Calculated properties

At the rev-vdW-DF2 level, 3-atom Mo nucleus on a substrate-free MoS<sub>2</sub> monolayer with one S vacancy for every 16 top S sites (most stable structure located, not reacted with the substrate) (remark: the same calculation in r2SCAN+rVV10 missed its lab check; each separated part has a vacancy of its own; rests on an intact structure that is metastable against reacting with the surface; the flat form isn't level) shows an energy gain per atom on clustering of isolated adatoms (positive if clustering is favourable) of 0.08 eV and an adatom detachment energy (one atom, final state an isolated adatom) of -0.17 eV.
According to PBE0-D3(BJ), gaseous AlMe3(NCMe) (NCMe: acetonitrile) has a permanent electric dipole moment of 7.93 D, an energy of the highest occupied molecular orbital of -6.52 eV, a calculated ΔE<sub>HOMO</sub>-LUMO of 5.70 eV, a zero-point energy (ZPE) of 402.4 kJ/mol, a standard entropy S° at 298 K of 450 J/(mol K) and a harmonic vibrational frequency of the most intense IR band of 734 cm-1.
According to DD-r²SCAN, the O vacancy in ZrHfO<sub>4</sub> [Pc, #7] (2Hf+2Zr-coordinated O site (mean 2.19 Å), net spin polarization 0 μB in the 0 charge state and 1 μB in the -1 charge state, 0 state taken in its metastable configuration) (remark: such values missed their lab check) has a vertical PL energy, conduction band electron captured by the defect at q = 0 of 0.10 eV and a vertical excitation energy from the defect level to the CBM, initial charge state -1 of 1.75 eV.
According to RPBE-D3//r²SCAN+rVV10, HfCl<sub>4</sub> on bare tetragonal rutile TiO<sub>2</sub>(110) (0.87 intact molecules per nm²) (remark: not checked against measurements; depends on the slab's thickness; at best metastable, as a reacted form is lower in r2SCAN+rVV10) has an E<sub>ads</sub> (negative for stable adsorption) of -1.48 eV.
According to r²SCAN+rVV10, the reaction OH(surface) + HF(g) → F(surface) + H2O(g) on GaN(0001), with OH on three in four of the top Ga atoms and H2O on the rest, after replacing 2.9 OH per nm² by F (1.05 nm² cell) (remark: not checked against measurements; the polar slab has an unscreened field; the starting surface has a lower form) has a mean reaction energy between zero coverage and this coverage of -0.32 eV and an interval-averaged reaction energy (coverage from 1.0/nm² to the current coverage) of -0.30 eV.
At the collision-limit rate theory on CCSD(T)//ωB97X-D3(BJ) level, the protonolysis reaction ScBr<sub>3</sub>(g) + N<sub>2</sub>H<sub>4</sub>(g) → Sc(NH<sub>2</sub>NH)Br<sub>2</sub>(g) + HBr(g) (remark: the same calculation in ωB97M-V missed its lab check on rates; no saddle was found, and the real rate may be far lower; the pair may be trapped as a complex; a second search found a slower path, over a saddle) shows a decadic logarithm of an upper limit on the reaction rate constant in cm³ per molecule per second at 100 °C in the high-pressure limit of -11.8, a decadic logarithm of an upper limit on the reaction rate constant in cm³ per molecule per second at 200 °C in the high-pressure limit of -11.3, a decadic logarithm of an upper limit on the reaction rate constant in cm³ per molecule per second at 300 °C in the high-pressure limit of -11.0 and a decadic logarithm of an upper limit on the reaction rate constant in cm³ per molecule per second at 400 °C in the high-pressure limit of -10.7.
According to rev-vdW-DF2, CH<sub>3</sub>CH<sub>2</sub>CH<sub>3</sub>(ads) → CH<sub>3</sub>CH<sub>2</sub>CH<sub>2</sub>(ads) + H(ads) on Si-terminated RhSi(011) (MnP type, axes b < a < c) (remark: this method missed its lab check) has an activation barrier relative to the adsorbed reactant of 1.15 eV and a transition-state energy referenced to the vapor-phase reactant of 0.79 eV.
At the harmonic transition-state theory on rev-vdW-DF2 level, the reaction cyclo[CH(SiCl2)CHCHCHCH]* → cyclo[CH(SiCl)CHCHCHCH]* + Cl* on Si-terminated ZrSi2(021) (axes c < a < b) (remark: this method missed its lab check on barriers) shows a log10 of the forward rate coefficient in s⁻¹ at 200 °C of 6.8, a log10 of the forward rate coefficient in s⁻¹ at 300 °C of 8.1, a log10 of the forward rate coefficient in s⁻¹ at 400 °C of 9.0 and a log₁₀(k_−1/s⁻¹), reverse step, per site with θ = 1 for each reacting adsorbate, T = 300 °C of 3.2.
According to B2GP-PLYP-D3(BJ)//ωB97X-D3(BJ), the gas-phase bond fission of RuO<sub>2</sub>F yielding RuOF + O (remark: not checked against measurements; a ground state's spin is unsure; spin-contaminated) has a bond dissociation energy at 0 K of 5.07 eV.
At the RPBE on r²SCAN geometries level, a Mo substitutional on Al in ScAl<sub>3</sub> [Pm-3m, #221] (remark: not checked against measurements) shows a heat of solution of molybdenum (references: bulk Mo and bulk Al) of 0.76 eV.
According to r²SCAN+rVV10, adsorbed AlCl3 on the hydroxylated (-111) surface of monoclinic HfO2, with 2.3 terminal and 2.3 bridging OH groups per nm² (adsorbed as the whole molecule, 0.76 per square nanometre) has a deformation energy of the substrate of 1.54 eV, an adsorbate distortion energy of 1.92 eV, an interaction energy between the deformed adsorbate and the deformed surface of -6.88 eV, a nonlocal dispersion component of E<sub>ads</sub> of -0.43 eV, a ZPE change on adsorption of 0.05 eV and a top harmonic vibrational wavenumber of the adsorbate of 660 cm-1.
According to r²SCAN, Fe in an interstitial position in periclase (MgO) (remark: a lower state may be missing) has a local magnetic moment on the Fe atom in charge state +1, within its PAW sphere of 2.68 Bohr magnetons and a local magnetic moment on the Fe atom in charge state 0, within its PAW sphere of 1.91 Bohr magnetons.
According to r²SCAN+rVV10, tetrakis(dimethylamido)hafnium adsorbed on a full inhibitor layer of butanethiol (bound by BuSH → C4H9S* + ½ H2; 6.1 per nm²) on bare copper(111) (lateral cell area: 1.48 nm²) (remark: not checked against measurements) has a molecular adsorption energy (negative if bound) of -0.48 eV.
According to GGA-PBEsol, polar orthorhombic (space group No. 29) HfO<sub>2</sub> co-substituted with Y (12.5% of cation sites) and Ti (6.25% of cation sites) plus compensating O-site vacancies (3.12% of O sites) (zero stress, one Hf<sub>26</sub>Y<sub>4</sub>Ti<sub>2</sub>O<sub>62</sub> special quasirandom structure (SQS)) (remark: not checked against measurements; the polar phase is strongly distorted) has a B<sub>H</sub> of 209 GPa and a Hill average of the shear modulus, μ<sub>H</sub> of 91 GPa.
According to DD-PBE0, low-density amorphous InGaZnO<sub>4</sub> (mass density 5.53 g/cm³) containing an F_i defect (site occupied as fluoride at defect charge -1, F lying 2.20 and 2.20 Å from two In cations and 2.30 Å from one Zn, electron chemical potential at the CBM, ½F<sub>2</sub> reference state) (remark: a learned potential made the glass; not checked against measurements; one site in one model) has an E^f (q = -1) of -3.76 eV.
According to r²SCAN ΔSCF on r²SCAN+rVV10 geometries, a C atom (in C3H10N, which has no bond to the surface; bonded to 3 H and N; one of 3 alike) of reacted NMe3 (turned into C3H10N (with H from the slab, with no bond to the surface)) on amorphous SiO2 with 4.1 OH per nm² (coverage 0.69 per nm²) (remark: not checked against measurements; one small patch, and a learned potential made the glass; the surface is metastable, as it has a lower form; other products may be lower) has a core-level C 1s binding-energy shift (relative to C bonded to 3 H and N in gaseous NMe3) of 0.95 eV, an initial-state part of the C 1s shift (relative to C bonded to 3 H and N in gaseous NMe3) of 1.60 eV and a final-state (screening) part of the C 1s shift (relative to C bonded to 3 H and N in gaseous NMe3) of -0.65 eV.